formula & symmetry & functional & bulk modulus B0 [GPa] \\
\hline
monoclinic LuAs₂P & Pm & PET-OMat-S (machine-learned potential) & 71 \\
orthorhombic TiSiO₄ & Cmmm & rigid-ion Morse (force field) & 268 \\